Calculated properties

Ti$_{3}$Ta$_{3}$Ru$_{4}$Cu$_{2}$ (#164) / PET-OMAD-S (machine-learned potential) / isotropic shear modulus μ (Hill approximation): 42.54 GPa / aggregate Young's modulus Y (VRH): 119.3 GPa / elastic constant C$_{11}$: 296.7 GPa / elastic constant C$_{12}$: 163.0 GPa / elastic constant C$_{13}$: 151.6 GPa / elastic constant C$_{33}$: 313.2 GPa
Hf2Mo2SeTe7 (Pm) / r2SCAN meta-GGA / electronic density of states near the Fermi level (within about 0.4 eV): 0.280 states/eV per atom
TiNbSi4 (P21/m) / PET-MAD-S 1.6 (machine-learned potential) / heat of formation: -0.51 eV/atom
BiSb$_{3}$S$_{3}$Te$_{3}$ (#8), point defect Vac$_\text{Te}^{0}$ (next to 3 Sb), 30-atom simulation cell, with respect to the elemental phases / PBE+D3(BJ) / ΔE$_{f}$: 1.45 eV